(110) PdAu8 surface in I4/mmm, 12.2 Å slab; hybrid DFT (HSE06); E_vac − E_F: 5.05 eV
Rb2VCl4Br2 in I4/mmm; MACE-MPA-0 (machine-learned potential); K_0: 8 GPa
(110) CsUAuSe3 surface in Cmcm, 4.0 Å slab; DFT (LDA); ionization potential: 3.71 eV
LiCaUF8 in I-4, O substituting for F (3-fold site), 6.25% O; DFT (PBEsol); net spin magnetisation per cell: 1 μB; largest atomic spin magnetic moment: 0.829 μB